Calculated properties

Crystal	Symmetry	System	Method	Remark	Result
(001) facet of monoclinic HfO2 hydroxylated to 7.6 bridging OH sites per nm²	-	band of the O-H stretch of OH bonded to three Hf (one mode per cell) at the reacting site before the step O-H* + O-HfCl3* → (O)2HfCl2* + HCl (earlier: HfCl4 binds at O-H and loses Cl as HCl; one surface proton had also moved), in-plane cell area of 1.1 nm²	rev-vdW-DF2	such values missed their lab check in r2SCAN+rVV10	wave number (harmonic) 3585 1/cm
monoclinic ZrO2	P21/c	Nb on Zr's site next to a vacancy of O, charge 0, spin 1/2, on the O site with 4 Zr at a mean 2.21 Å, about C1 symmetry, nucleus: Zr with 6 O at 2.04 to 2.25 Å, 3.46 Å from the atom with the most spin	DD-PBE0 on HSE06 geometries	hardly checked against measurements for such a metal; the isotropic part lacks core polarization	⁹¹Zr anisotropic hyperfine coupling constant b (A∥ = a + 2b) -0.96 MHz
Al(C2H5)* + H* -> Al* + C2H6* on RuAl(110) (Al/Ru termination)	-	-	r²SCAN+rVV10//rev-vdW-DF2	this method puts whole depositions too far uphill; the slab's lower magnetic state isn't used	reaction energy relative to isolated adsorbed species, without coadsorbate interactions 0.47 eV
trigonal Al3Ni2	No. 164	Mo_Ni center	PBEsol on r²SCAN geometries	not checked against measurements	solution energy of Mo relative to bulk Mo and bulk Ni 3.24 eV
anatase polymorph of TiO2 with substitution of 1 Ti by Nd and 1 O by F in every 16 formula units	-	relaxed to zero stress, lowest-energy configuration sampled, SG P1	r²SCAN+rVV10	not checked against measurements; 4f levels left out	calculated band gap 2.5 eV
bare 4H-SiC(11-20)	-	reacted EtSH (split into C2H5S (on Si) and H (on C)), surface concentration Γ = 0.93 nm⁻²	r²SCAN on r²SCAN+rVV10 geometries	other products may be lower	ΔE_vac relative to the adsorbate-free surface -0.28 eV
amorphous Ga2O3	-	Ga atom (bonded to 4 O at 1.84 to 1.90 Å) (the higher in coupling of 2 such), defect-free, quenched sample 7	r²SCAN	such values missed their lab check; a learned potential made the glass	⁷¹Ga QCC (C_Q) 13.6 MHz; quadrupole asymmetry parameter η 0.72
α-cristobalite SiO2(101) with 4.9 single silanols per nm²	-	surface O atom (bonded to H and Si, and to Sc of the adsorbate; level with the adsorbate-free surface's top heavy atom) beside the adsorbed product of the step O-Sc(C5H5)2* + O3 → O-Sc(C5H5)(C5H5O3)* (earlier: ScCp3 binds at O-H and loses Cp as CpH), coverage 0.61 per nm²	r²SCAN+rVV10	the product may have lower forms	oxygen–hydrogen bond length 0.97 Å; oxygen–silicon bond length 1.68 Å; bond length between surface O and adsorbate Sc 2.23 Å
Ge dangling bond backed by two Si and one Ge near the interface of SiO2 on relaxed Si0.75Ge0.25(001)	-	0.9 Å into the Si0.75Ge0.25 from interface 1, total charge 0, reaction: Ge• + HCl → Ge-Cl + H	RPBE	one path at one site in one model; the released atom ends up bonded, not free; an end point may not be fully relaxed; the path dips below its end; the products have a lower arrangement; not checked against measurements	final-state energy relative to the isolated neutral dangling bond and gas-phase HCl 1.45 eV
elementary step NiCl2* → NiCl* + Cl* over Ni/Si-terminated NiSi(111) with 7.8 Ni adatoms per nm²	-	in-plane cell area 1.16 nm²	r²SCAN+rVV10//rev-vdW-DF2	the same calculation in rev-vdW-DF2 missed its lab check on clean surfaces' barriers; the barrier may be too high, as the path starts above the reactants' lowest state; the saddle has no imaginary mode on a rigid slab; the clean surface's value is doubtful	change in transition-state energy from the clean surface, with both energies relative to the gas -0.36 eV
Si(110) with H beyond one per top Si atom, the excess being 9.6 per nm²	-	recoil ejection of SiH3 from the surface, whole SiH3 group kicked along the outward surface normal, 1 Si–Si bond to the surface, group's Si atom 2.44 Å below the topmost atom, 1.25 nm² cell, 0 K	RPBE on r²SCAN geometries	the same calculation in r2SCAN missed its lab check on differences between elements' cohesive energies	unrelaxed removal energy of neutral SiH3 (all atoms fixed) 2.85 eV
the transition state of the gas-phase protolysis Mo((CH3)3CN)2(N(CH3)2)2 + CH3CH(CH3)OH → Mo(CH3CH(CH3)O)((CH3)3CN)2(N(CH3)2) + HN(CH3)2	-	singlet path	ωB97X-D3(BJ)	-	unsigned imaginary frequency νi 441 1/cm; Hirshfeld fragment charge (first reactant) 0.02 e
reaction H2* → 2 H* on Si-terminated MnP-type RhSi(011) (axes b < a < c) precovered with 15.2 H per nm²	-	in-plane cell area 1.58 nm²	r²SCAN+rVV10//rev-vdW-DF2	the same calculation in rev-vdW-DF2 missed its lab check on clean surfaces' barriers; any barrier to entering the layer is left out	Ea,app (from the gas-phase reactant) 0.17 eV
amorphous In-Zn mixed oxide with a molar In-to-Zn ratio of 1:1	-	O atom (bonded to 4 Zn; 3.52 Å from the defect) at an O vacancy (charge +2; the missing O was bonded to 1 In and 3 Zn; nearest metals In at 1.9 Å, Zn at 2.2 Å, Zn at 2.6 Å, Zn at 3.0 Å and Zn at 3.3 Å)	r²SCAN	not checked against measurements; a learned potential made the glass; includes a lasting rearrangement of the glass; without the cell's charged background, about 0.2 eV higher per unit of positive charge; with the core hole its sign may differ	initial-state O 1s core-level shift (CLS) from the mean O binding energy in the defect-free film 0.09 eV; initial-state oxygen 1s core-electron binding energy minus that of the same atom without the defect 0.16 eV
α-aluminum(III) oxide	No. 167	C_Al-Si_Al, charge-state-specific ground-state geometry	HSE	the supercell may bias an open shell's anisotropy; a charge isn't stable at this strain; not checked against measurements	CTL (+1/0) referenced to the valence band edge, +2% in-plane biaxial strain on (001) 4.395 eV
gallium monoarsenide	-	Nb_Ga center, charge-state-specific ground-state geometry	HSE	-	relaxation volume ΔV_rel of the 0 charge state 8.2 Å³; dE_f/dε for biaxial strain in the (001) plane, tension positive, q = 0 -42 meV/%; dE_f/dε (uniaxial stress ∥ [110], tensile ε > 0, q = 0) -21 meV/%
amorphous Ga-Zn mixed oxide with a molar Ga-to-Zn ratio of 1:1	-	O atom (bonded to 4 Zn; 2.67 Å from the defect) at interstitial H (charge -1; as H on metal; nearest metals Ga at 1.5 Å, Zn at 2.1 Å, Ga at 2.7 Å, Zn at 2.9 Å and Ga at 3.1 Å)	HSE06 on r²SCAN geometries	such values missed their lab check; a learned potential made the glass; usually not the lowest form at this charge; includes a lasting rearrangement of the glass	¹⁷O quadrupolar coupling constant C_Q 3.41 MHz
single Y atom adsorbed on clean GaN(10-10)	-	-	transition-state theory on rev-vdW-DF2 with r²SCAN+rVV10's prefactor	the same calculation in r2SCAN+rVV10 missed its lab check on barriers; the adatom is metastable, as it's lower once it enters or rearranges the surface	hop frequency per pathway in the easiest direction at 25 °C 0.0037 s⁻¹; hop frequency per pathway in the easiest direction at 100 °C 4.1 s⁻¹; hop frequency per pathway in the easiest direction at 250 °C 12000 s⁻¹; hop frequency per pathway in the easiest direction at 400 °C 1e+06 s⁻¹
otherwise clean 1 ML Ge/Si(001)-(2×1)	-	reaction GeH3* → GeH2* + H* (decomposition of an adsorbed fragment; the group's H moves to a surface Ge atom that is three or more bonds from its site, and its Ge atom bonds to a surface Ge atom that is two bonds from its site) at the two atoms of one dimer (Ge-GeH3 and Ge-H), A = 2.36 nm² per surface cell	rev-vdW-DF2//r²SCAN+rVV10	r2SCAN+rVV10 missed its lab check on barriers; a state with two lone dangling bonds may have a lower, spin-polarized form	activation energy barrier (Ea) 0.86 eV; reverse barrier 0.58 eV
the reaction CoCp(CO)2* → CoCp(CO)* + CO* on Si-terminated CoSi2(111) precovered with 8.1 Cl per nm²	-	1.49 nm² cell	optB88-vdW//rev-vdW-DF2	the same calculation in rev-vdW-DF2 missed its lab check on clean surfaces' barriers; the surface itself rearranges	activation energy from the adsorbed reactant 1.44 eV; Ea,app (from the gas-phase reactant) 0.81 eV
growth of solid Mo5Si3 from vapor-phase reactants (5 Mo(C6H6)2 + 6 SiH3Cl → Mo5Si3 + 10 C6H6↑ + 3 SiCl2↑ + 9 H2↑)	-	-	r²SCAN+rVV10//rev-vdW-DF2	this method missed its lab check, putting depositions too far uphill	electronic energy of reaction -6.11 eV; ΔG_rxn (200 °C, each gas at 1 bar) -13.60 eV; ΔG_rxn (300 °C, each gas at 1 bar) -15.07 eV; ΔG_rxn (400 °C, each gas at 1 bar) -16.54 eV
rutile germanium(IV) oxide	No. 136	Pt_Ge center, charge +1, spin 1/2, about D2h symmetry	r²SCAN on HSE06 geometries	-	total spin population on the Ge atoms -0.02 electrons; total spin population on the O atoms 0.65 electrons; total spin population on the Pt atoms 0.37 electrons
gaseous SiEt2	-	name: diethylsilicon	G0W0@ωB97X-D3(BJ)//ωB97X-D3(BJ)	-	binding energy of occupied level 7, counted from the highest, with levels of like energy grouped 14.8 eV; binding energy of occupied level 8, counted from the highest, with levels of like energy grouped 15.3 eV; binding energy of occupied level 9, counted from the highest, with levels of like energy grouped 15.7 eV; binding energy of occupied level 10, counted from the highest, with levels of like energy grouped 19.9 eV
cleavage of SiH2Cl2* into SiH2Cl* + Cl* on a TaSi2(10-12) slab terminated by Si and pre-covered by 7.9 CH3O per nm²	-	in-plane cell area 1.53 nm²	r²SCAN+rVV10//rev-vdW-DF2	the same calculation in rev-vdW-DF2 missed its lab check on clean surfaces' barriers; the layer has a lower arrangement that the search missed; the saddle has no imaginary mode on a rigid slab; the surface itself rearranges; counts from the reactant's rearranged layer; the top may be too high, as its layer is in a higher form than the reactant's; the search may have missed a lower arrangement of the layer; may include a further rebuilding of the surface; a lower path, on which other bonds change too, may exist; the barrier may be too low, as DFT didn't follow the whole path	Ea,app (from the gas-phase reactant) 0.57 eV